First-principles data

| compound | space group | functional | heat of formation [eV/atom] |
|---|---|---|---|
| Pd₃Hf₂Ca | #123 | r²SCAN | -0.7 |
| Y5RuRh4 | P4/mmm | r²SCAN | -0.8 |
| SiAsPo3 | R-3 | r2SCAN+rVV10 | 0.1 |
| Mn2PtTe6 | P-31m | r2SCAN+rVV10 | -0.4 |
| Rh₂MnZr₃ | #123 | r²SCAN | -0.6 |
| SnInPd₄La₂ | #164 | r²SCAN | -0.9 |
| BeAl2Se4 | I-4 | r²SCAN | -1.0 |
| Al₂Ir₂Co₂MnTi | #115 | r²SCAN | -0.8 |
| LaBa₂NaF₈ | #119 | r²SCAN | -4.1 |
| Sr2Au4AlGe3 | P-4m2 | r²SCAN | -0.6 |
| Pd₃BaTe₂ | #12 | r²SCAN | -0.8 |
| In₂AgHf | #123 | r²SCAN | -0.1 |